DFT results

With DFT-PBEsol, we obtain for the (10-10) surface of MgCdZnTe3 (P63mc) (11.6 Å film) an ionization potential (IP) of 5.32 eV.
With HSE06@PBE, we obtain for a film, in (10-10) orientation, of Al<sub>6</sub>C<sub>3</sub>SeS<sub>2</sub> (thickness ≈ 10 Å, indexed as {11-20} in the underlying hexagonal cell) an ionization potential (IP) of 5.31 eV.